single interstitial Y atom in a-TiSi, initially placed in the largest voids and relaxed, averaged over sites; PBEsol on r²SCAN geometries (remark: not checked against measurements; a learned potential made the glass); incorporation energy with respect to bulk Y 0.09 eV
RuTi (Pm$\bar{3}$m), Ir$_{Ti}$, element-rich limits at μ$_{i}$ = μ$_{i}$(pure element) or where a vacancy formation energy reaches zero, other compounds neglected; RPBE on r²SCAN geometries (remark: not checked against measurements); defect formation energy of dissolved Ir, Ru-rich chemical potentials, bulk Ir reference 0.93 eV; defect formation energy of dissolved Ir, Ti-rich chemical potentials, bulk Ir reference 2.41 eV
an extra Sn atom in amorphous Ta2N, relaxed from the largest voids, mean over sites; DFT-r2SCAN (remark: not checked against measurements; a learned potential made the glass; an estimate, as the glass settled further at some sites); incorporation energy with respect to bulk Sn 1.24 eV
IrSi (Pnma), Li on Ir's site, rich limits set by the pure elements or spontaneous vacancies, ignoring other compounds; DFT-r2SCAN (remark: not checked against measurements); defect formation energy of dissolved Li, Ir-rich chemical potentials, bulk Li reference 0.49 eV; defect formation energy of dissolved Li, Si-rich chemical potentials, bulk Li reference -0.97 eV